First-principles data

Crystal, Symmetry, Functional, Remark, Computed energy band gap [eV]
Nd2MgSnO6, P21/c, HSE06, 4f levels left out, 5.9
SrAg2SnGe, I4mm, r2SCAN, -, 0.0
ScGaMoO6, P4_2nm, r2SCAN, -, 1.9
La2Ga3Al2, Cmcm, r2SCAN, -, 0.0
Mg3Rh2Pd, P4/mmm, r2SCAN, -, 0.0
double perovskite La2CoTiO6, -, HSE06, -, 3.8
CuVCl4, P2/m, HSE06, -, 0.2
TlCuMnS3, P2_1/m, HSE06, -, 0.0